{"formula": "CoCu2Pd6", "sg": "Immm", "xc": "MACE-MPA-0 (machine-learned potential)", "formation energy [eV per atom]": -0.02}
{"formula": "tetragonal Ni6SiS2", "sg": "I4mm, no. 107", "xc": "HSE06", "remark": "doubtful: it includes the strain energy of another functional's geometry", "formation energy [eV per atom]": -0.37}